Calculated properties

formula, case, theory, remark, result
(101) face of alpha-cristobalite SiO2 carrying 4.9 hydroxyls per square nanometre as single silanols, "surface O atom (bonded to H, and to C of the adsorbate; accepting an H bond from O, donating an H bond to O; 0.8 Å above the adsorbate-free surface's top heavy atom) beside reacted C2F4 (turned into C2HF4O (with OH from the slab, on Si)), surface coverage 0.61 nm⁻²", r2SCAN+rVV10, other products may be lower, "O–H bond length 0.99 Å; surface–adsorbate O–C bond length 1.36 Å; H-bond distance between its own H and the accepting O atom 1.67 Å; length of the hydrogen bond accepted from oxygen, measured between H and the acceptor 2.02 Å"
hydroxylated α-Al2O3(0001) surface with 15.3 bridging OH groups per nm², "surface O atom (bonded to H and 2 Al, and to Ti of the adsorbate; 0.1 Å above the adsorbate-free surface's top heavy atom; one of 2 alike) beside the adsorbed product of the step O-H* + Ti(OiPr)4 → O-Ti(OiPr)3* + iPrOH, surface coverage 0.73 nm⁻²", r2SCAN+rVV10, the product may have lower forms, O–H bond length 0.97 Å; shortest O–Al bond length 1.87 Å; d_max(O–Al) 2.04 Å; surface–adsorbate O–Ti bond length 2.25 Å
a-InGaZnO4 with OH coverage of 6.9 nm⁻², "surface O atom (bonded to H and Ga, and to Zr of the adsorbate; donating an H bond to O; 0.5 Å below the adsorbate-free surface's top heavy atom) beside reacted ZrCp(NMe2)3 (turned into C11H24N3Zr (with H from the slab, on Ga and O)), surface coverage 0.86 nm⁻²", r2SCAN+rVV10, "one small patch, and a learned potential made the glass; the surface is metastable, as it has a lower form; other products may be lower", O–H bond length 0.97 Å; O–Ga bond length 2.03 Å; surface–adsorbate O–Zr bond length 2.12 Å; H-bond distance between its own H and the accepting O atom 1.98 Å
hydroxylated monoclinic HfO2 (-111) facet with 2.3 terminal OH and 2.3 μ-OH groups per nm², "surface O atom (bonded to H and Hf, and to Si of the adsorbate; 0.1 Å above the adsorbate-free surface's top heavy atom) beside intact adsorbed Si(OEt)4, surface coverage 0.76 nm⁻²", r2SCAN+rVV10, -, O–H bond length 0.96 Å; O–Hf bond length 2.10 Å; surface–adsorbate O–Si bond length 1.85 Å
clean C54-TiSi2(001), "O atom (bonded to H and C, and to Ti of the surface) of intact adsorbed acetic acid, surface coverage 0.64 nm⁻²", r2SCAN+rVV10, "the thin slab distorts; the surface is metastable, as it has a lower form", "O–H bond length 0.97 Å; O–C bond length 1.48 Å; O–Ti bond length to the surface 2.15 Å; height along the surface normal, measured from the adsorbate-free slab's topmost heavy atom 1.9 Å"
"OH- and H-passivated Si(100)-2×1 (one of each per dimer, OH lining one side of the row and H the other)", "surface O atom (bonded to H and Si, and to Ga of the adsorbate; donating an H bond to O; level with the adsorbate-free surface's top heavy atom) beside intact adsorbed GaMe3, surface coverage 0.85 nm⁻²", r2SCAN+rVV10, -, O–H bond length 0.97 Å; O–Si bond length 1.70 Å; surface–adsorbate O–Ga bond length 2.15 Å; H-bond distance between its own H and the accepting O atom 2.12 Å
"hydroxylated monoclinic ZrO2(-111), with 4.5 bridging OH per nm²", "surface O atom (bonded to H, O and Zr; donating an H bond to F; 0.2 Å above the adsorbate-free surface's top heavy atom) beside reacted F2 (split into 2 × F (on Zr)), coverage 0.75 per nm²", r2SCAN+rVV10, other products may be lower, O–H bond length 1.01 Å; O-O bond distance 1.46 Å; O–Zr bond length 2.28 Å; H-bond distance between its own H and the accepting F atom 1.56 Å
clean TiN(100) slab, "O atom (bonded to H and C, and to Ti of the surface) of intact adsorbed CF3COOH, surface coverage 0.86 nm⁻²", r2SCAN+rVV10, "at best metastable, as a reacted form is lower", "O–H bond length 0.97 Å; O–C bond length 1.51 Å; O–Ti bond length to the surface 2.18 Å; height along the surface normal, measured from the adsorbate-free slab's topmost heavy atom 2.0 Å"
clean NiAl(110) slab, "O atom (bonded to H and C) of intact adsorbed EtCOOH, surface coverage 1.08 nm⁻²", r2SCAN+rVV10, -, "O–H bond length 1.01 Å; O–C bond length 1.30 Å; height along the surface normal, measured from the adsorbate-free slab's topmost heavy atom 3.0 Å"